DFT results

| crystal | case | method | remark | log10 of the prefactor of the reaction from the adsorbed state in s⁻¹ (250 °C) | log10 of the rate constant of the reaction from the adsorbed state in s⁻¹ (250 °C) |
|---|---|---|---|---|---|
| clean ruthenium (0001) surface | reaction Hf(MeCp)2Me(OMe) → Hf(MeCp)2(OMe)* + Me* (Hf(MeCp)2Me(OMe) = methoxo(methyl)bis(methylcyclopentadienyl)hafnium) at a full inhibitor layer of (dimethylamino)trimethylsilane (bound by SiMe3(NMe2) → SiC5H14N* + ½ H2; 1.9 per nm²), 1.57 nm² supercell, gas pressure 10 Pa | transition-state theory on r²SCAN+rVV10 | not checked against measurements; from a constrained structure, not a true saddle; the inhibitors move aside, over an unknown barrier; the top may be a constrained point on the way into the layer; with estimated vibrations | 10.4 | -0.1 |
| dried amorphous SiO2 with 1.4 × 10¹⁴ free OH/cm² and strained, exposed surface Si | reaction RuO4 → RuO3* + O* (opening one of the surface's Si-O bonds), 1.45 nm² supercell, gas pressure 10 Pa | transition-state theory on r²SCAN+rVV10 | this method missed its lab check on sticking probabilities; a higher saddle may lie on the way; an unconfirmed saddle; one patch of a glass that a learned potential made; the slab has a lower form; with estimated vibrations | 12.9 | 6.2 |